Calculated properties

Y2Fe14Ga3C2 (C2/m, monoclinic)
functional: r2SCAN meta-GGA
V/N: 13.2 Å^3/atom